Computed values

Formula	System	Theory	Remark	Result
O-O dimer formed by self-trapped holes (peroxide, defect charge +2) in a-InGaZnO4 prepared at a cooling rate of 3 K/ps	on atoms within a few Å of an O site at the top of the valence band, originally bonded to Ga at 1.84 Å, Ga at 1.90 Å, Zn at 1.97 Å, In at 2.22 Å, Fermi level at the conduction band minimum, against the perfect film	HSE06 (relaxed in HSE06)	a learned potential made the glass; not checked against measurements, and a related check on crystals missed; one site in one model	defect formation energy, q = +2 3.51 eV
silicon vacancy close to the Si(001)/Si4O5N2 interface	on the Si side, 8.9 Å from interface 2, site with 4 Si nearest neighbors, Fermi level at the Si valence band maximum, Si reservoir	HSE06 hybrid DFT	one site in one model; not checked against measurements	formation energy (q = +2) 4.20 eV
CH3C(CH3)NC(CH3)(O)O on the (111) surface of copper	-	RPBE//rev-vdW-DF2	the same calculation in rev-vdW-DF2 missed its lab check	E_form using CH4, NH3, H2O and H2 gases as references 8.13 eV
Ti(C6H6) adsorbed on Al-terminated γ-TiAl(110)	-	r²SCAN+rVV10//rev-vdW-DF2	the same calculation in rev-vdW-DF2 missed its lab check; the energy of spin polarization is rev-vdW-DF2's; the slab's lower magnetic state isn't used	ΔE_f (vs. Ti(s), CH4(g), H2(g)) 5.24 eV
Ru(cyclo[C(CH2CH2)CHCHCHCHCH])(CH2CHCHCH2) adsorbed on Ru(10-15)	-	RPBE//rev-vdW-DF2	the same calculation in rev-vdW-DF2 missed its lab check; a bond is so stretched that an adsorbate may be little more than its pieces; some starts fell apart, so it may be short-lived	ΔE_f (vs. Ru(s), CH4(g), H2(g)) 12.38 eV
single F-for-O substitution in an amorphous oxide with cation composition In:Ga:Zn = 5:1:3	Fermi level at E_c, reference states 1/2 F2 and 1/2 O2, first shell of the O site before defect formation: Ga 1.92 Å, Zn 2.14 Å, In 2.26 Å, In 2.28 Å	HISS	a learned potential made the glass; not checked against measurements; one site in one model	defect formation energy, q = +1 -0.40 eV; defect formation energy, q = -1 0.44 eV
V_N near the Si3N4/Si(001) interface	0.3 Å into the amorphous Si3N4 from interface 1, site bonded to 3 Si, E_F at the VBM of Si, vs. N2 molecules	r2SCAN meta-GGA	one site in one model; the defect moves or rebonds away from this site; not checked against measurements	formation energy (q = -1) 3.38 eV
Co(tmeda) adsorbed on Co/Si-terminated CoSi(100)	tmeda: tetramethylethylenediamine	r²SCAN+rVV10//rev-vdW-DF2	the same calculation in rev-vdW-DF2 missed its lab check; the slab's lower magnetic state isn't used	formation energy w.r.t. Co(s) + CH4(g) + NH3(g) + H2(g) 5.20 eV
single N-for-O substitution in an amorphous oxide with cation composition In:Ga:Zn = 2:1:3	O site originally coordinated by two Zn (1.98, 2.02 Å) and two In (2.07, 2.23 Å), Fermi level at the CBM, relative to ½N2 and ½O2	HSE06 hybrid DFT	a learned potential made the glass; not checked against measurements, and a related check on crystals missed; one site in one model	defect formation energy, q = +1 5.96 eV; defect formation energy, q = -1 4.06 eV
SiHCl adsorbed on Si-terminated C54-TiSi2(111)	-	optB88-vdW//rev-vdW-DF2	the same calculation in rev-vdW-DF2 missed its lab check; some starts fell apart, so it may be short-lived	ΔE_f (vs. SiH4(g), HCl(g), H2(g)) -1.28 eV
peroxo defect of charge +2 arising from hole self-trapping in noncrystalline In-Zn oxide (In:Zn molar ratio 1:3)	on atoms within a few Å of an O site at the top of the valence band, originally bonded to Zn at 1.91 Å, Zn at 1.93 Å, Zn at 1.97 Å, Zn at 2.18 Å, Fermi level at the conduction band minimum, against the perfect film	HSE06 hybrid DFT	a learned potential made the glass; not checked against measurements, and a related check on crystals missed; one site in one model	defect formation energy, q = +2 2.28 eV
Rh(PF3) adsorbed on Rh(111)	-	RPBE//rev-vdW-DF2	the same calculation in rev-vdW-DF2 missed its lab check; some starts fell apart, so it may be short-lived	formation energy w.r.t. Rh(s) + HF(g) + PH3(g) + H2(g) -0.93 eV
single N-for-O substitution in an amorphous oxide with cation composition In:Ga:Zn = 2:2:1	O site, originally CN = 3 with r(O–Ga) = 1.83, 1.99 Å and r(O–In) = 2.14 Å, E_C − E_F = 0, w.r.t. ½N2 and ½O2	HSE06 hybrid DFT	a learned potential made the glass; not checked against measurements, and a related check on crystals missed; a single hole may be bound too weakly; one site in one model	defect formation energy, q = 0 4.52 eV
atomic O adsorbed on Mo(110) precovered with 8.9 Cl per nm²	1.12 nm² cell	rev-vdW-DF2	this method missed its lab check on clean surfaces; the layer rearranges into a higher form than its reference, and a lower one may exist	formation energy (reference species: H2O(g), H2(g)) -0.97 eV; adsorption energy relative to that on the clean surface (positive = destabilized) 0.86 eV
Hf(N(CH3)2)3(NH3) adsorbed on Hf/N-terminated HfN(100)	-	rev-vdW-DF2	this method missed its lab check; the program warned about an electronic state	formation energy w.r.t. Hf(s) + CH4(g) + NH3(g) + H2(g) 1.24 eV
adsorbed atomic C on Ni/Si-terminated, (111)-oriented NiSi predosed with Si to a coverage of 7.8 × 10¹⁴ adatoms/cm²	simulation cell of 1.16 nm² in the surface plane	optB88-vdW//rev-vdW-DF2	the same calculation in rev-vdW-DF2 missed its lab check on clean surfaces; the surface itself rearranges	formation energy (reference species: CH4(g), H2(g)) 1.48 eV; adsorption energy relative to that on the clean surface (positive = destabilized) -0.48 eV